{"compound": "orthorhombic GeSi2C2Sn", "space_group": "Imm2", "method": "DFT (PBEsol)", "volume [Å³ per atom]": 14.7}